At the DFT (PBEsol) level, HfTa3C4 (space group Pm-3m) shows an electrical resistivity due to phonon scattering at 300 K along the least resistive direction of 15.22 μΩ-cm, a ratio of the largest to the smallest principal resistivity of 1.00, a phonon contribution to the electrical resistivity at 77 K (Ziman formula) of 2.18 μΩ-cm, a temperature coefficient of the phonon-limited resistivity at 300 K of 0.412 % per K, an electron momentum relaxation time at 300 K (Drude model) of 6.0 fs and a plasma frequency (PBEsol) of 7.30 eV.